Calculated properties

FeB-type zirconium monogermanide by LDA → volume per atom 17.9 Å3/atom